Simulation summary

| Compound | Space group | System | Method | Theoretical bandgap energy [eV] | measured |
|---|---|---|---|---|---|
| Zr6WSb2 | P-62m, hexagonal | - | DFT-HSE06 | 0.00 | - |
| Ba3HfTiMnO9 | P3m1, trigonal | - | DFT-HSE06 | 3.08 | - |
| Al2CuAgO4 | P-6m2 | - | DFT-r2SCAN | 1.33 | - |
| BeCu2GeO4 | I-4, tetragonal | - | DFT (LDA) | 0.00 | - |
| C4H7I2NS2 | Cc | - | DFT-HSE06 | 3.18 | - |
| Ca2AgCuS2F2 | P-4m2, tetragonal | on the lattice of Sr2AgCuS2F2 | optB88-vdW | 0.99 | - |
| TiMo5Ir2 | P-4m2, tetragonal | - | DFT-PBEsol | 0.00 | - |
| 1T-NbSe2 | P-3m1 | +2.4% uniaxial strain along [11-20] | HSE06+D3(BJ) | 0.00 | unstrained NbSe2 (P63/mmc): band gap = 0 eV (a metal, no gap) |
| Rb2SnClBr5 | I4mm, tetragonal | - | DFT-HSE06 | 2.69 | - |
| Sn9Si7 | P3m1 | at 2 GPa | HSEsol | 0.00 | - |
| TaVP2O10 | P4mm, tetragonal | - | DD-RSH-CAM | 4.48 | - |
| HgSe | P3221 | +1.6% uniaxial strain along [1-100] | DD-r²SCANH | 2.18 | unstrained HgSe (F-43m): band gap = 0.0 eV (zero-gap material) |
| Ti2Co3Mg2 | R3m, rhombohedral | - | DFT-PBEsol | 0.00 | - |
| Ru2RhNi2Ga5 | R-3m, rhombohedral | +1% uniaxial strain along [0001], other dimensions held | DFT-PBEsol | 0.00 | - |
| ordered ZnS0.5Se0.5 | Pm, monoclinic | - | PBEsol+D3(BJ) | 1.42 | - |
| Te2Se | R3m | at 1.5 GPa | rev-vdW-DF2 | 0.26 | - |